DFT results

At the DFT-PBE level, the hexagonal NaMo₃Se₃ (0001) surface in P6₃/m, No. 176 (slab thickness = 6.8 Å) shows a mean distance to the nearest neighbour of 2.626 Å, a distance between the film's outermost nuclei of 4.592 Å and a shortest distance between two atoms of 2.469 Å.
According to DFT (LDA), the tetragonal Ni₂TlS₂ (1 0 1) surface in I4/mmm, No. 139 (slab thickness = 3.6 Å) has a density of states within about 0.2 eV of the Fermi level of 0.632 states/eV per atom.